- Ba1 Cr3 F12 Rb2 [No. 166]: r²SCAN+U site-resolved magnetic moment (Cr) 2.66 Bohr magnetons
- Cs3PuO4(OH)2·3H2O [C2/c]: r2SCAN site-resolved magnetic moment (Pu) 0.94 Bohr magnetons